Computed values

LiBeBO3 in P-1 was studied in r2SCAN, where its mean on site force constant (Li) equals 83 N/m, its mean on site force constant (Be) equals 263 N/m, its mean on site force constant (B) equals 653 N/m and its mean on site force constant (O) equals 378 N/m.
Within r2SCAN, TaRhO4 in I41md, #109 is found to have a mean on site force constant (Rh) of 474 N/m, a mean on site force constant (Ta) of 417 N/m and a mean on site force constant (O) of 254 N/m.
Ca2SiB2O7 in P-421m was studied in r2SCAN, where its mean on site force constant (Ca) equals 157 N/m, its mean on site force constant (Si) equals 715 N/m, its mean on site force constant (B) equals 455 N/m and its mean on site force constant (O) equals 338 N/m.
Ti2CdC in P63/mmc was studied in r2SCAN, where its mean on site force constant (Ti) equals 227 N/m, its mean on site force constant (Cd) equals 66 N/m and its mean on site force constant (C) equals 252 N/m.